Calculated properties

[r²SCAN, for the best-conducting or the mean polarisation] cubic Li₂NiGa (F4̄3m, cubic): first plasmon energy E_p (best-conducting or mean polarisation) = 4.41 eV